Calculated properties

[HSE06 hybrid DFT] VRh3 (space group Pm-3m): mean density of states in a window of roughly ±0.2 eV centred on E_F = 0.397 states/eV per atom, average band velocity magnitude at E_F = 6.332 10⁵ m/s